First-principles data

Q: What does DFT-HSE06 give for an In_Sr center in alpha-strontium metatantalate (1-in-4 replacement)?
A: The a-axis length is 11.11 Å, the b is 7.616 Å, the cell length c is 5.590 Å, the mean distance between the dopant and its 8 nearest neighbours is 2.610 Å and the volume change per atom is -0.386 %.

Task: estimate the DFT-r2SCAN result for silicon(IV) oxide (P6322).
Answer: a-axis length 5.036 Å and cell length c 8.565 Å
Measurements on SiO2 (P6322) find a = 5.01 Å (β-tridymite (intermediate)).

Q: What does r2SCAN+D3(BJ) give for Bi2Sb4Se3Te6 (P3m1)?
A: The a-axis length is 4.237 Å and the cell length c is 30.36 Å.

Q: What does DFT-r2SCAN give for cobalt monoaluminide (P3m1)?
A: The a-axis length is 2.685 Å, the cell length c is 12.12 Å, the D_calc is 5.655 g cm⁻³, the average nearest-neighbor distance ⟨dNN⟩ is 2.466 Å and the minimum interatomic distance is 2.441 Å.
In experiments on Co0.4989Al0.4989 (alloy, B2, Pm-3m), the density is 6000 kg/m³ (polycrystal).

Task: estimate the DFT-r2SCAN result for a Bi_Sn center (site 1 of 2) in SrCaSn2Te4 (P2/m) (1-in-8 replacement).
Answer: a-axis length 7.968 Å, b 4.611 Å, cell length c 7.934 Å, mean distance between the dopant and its 6 nearest neighbours 3.274 Å and volume change per atom 0.508 %

Task: estimate the DFT-r2SCAN result for a Te_S center (site 1 of 3) in copper(I) tetrathiophosphate (Pmn21) (1-in-16 replacement).
Answer: a-axis length 7.271 Å, b 6.373 Å, cell length c 6.084 Å, mean distance between the dopant and its 4 nearest neighbours 2.493 Å and volume change per atom 2.790 %

Task: estimate the DFT-r2SCAN result for a Sn_Al center in Ti2AlC MAX phase (5.56% Sn substitution).
Answer: a-axis length 3.060 Å, cell length c 13.72 Å, mean distance between the dopant and its 12 nearest neighbours 3.019 Å and volume change per atom 0.387 %

Task: estimate the DFT-r2SCAN result for Sb substituting for Ge (site 1 of 5) in Sn5Ge5Si2 (P3m1) (1 in 15).
Answer: a-axis length 4.250 Å, cell length c 21.23 Å, mean distance between the dopant and its 4 nearest neighbours 2.829 Å and volume change per atom 1.550 %

Task: estimate the DFT-r2SCAN result for Hg substituting for Al in WMo2Al (Fm-3m) (25% Hg).
Answer: a-axis length 6.316 Å, mean distance between the dopant and its 8 nearest neighbours 2.802 Å and volume change per atom 1.986 %

Q: What does DFT-r2SCAN give for a Ta_V center (13-fold site) in V3Pd2 (I4/mmm) (1-in-15 replacement)?
A: The a-axis length is 3.002 Å, the cell length c is 15.66 Å, the mean distance between the dopant and its 13 nearest neighbours is 2.788 Å and the volume change per atom is 1.521 %.

Task: estimate the DFT-r2SCAN result for Ti2CrN3 (C2/m).
Answer: a-axis length 12.89 Å, b 2.994 Å, cell length c 5.908 Å and lattice parameter β (conventional cell) 102.6 deg

Q: What does DFT-r2SCAN give for a W_Ca center in cubic antiperovskite Ca3GeO (1-in-24 replacement)?
A: The a-axis length is 4.677 Å, the mean distance between the dopant and its 2 nearest neighbours is 2.214 Å and the volume change per atom is -1.782 %.